Task: estimate the optB86b-vdW result for orthorhombic W2SeSI2 [Imm2, No. 44].
Answer: magnetic moment per atom 0.00 μB per atom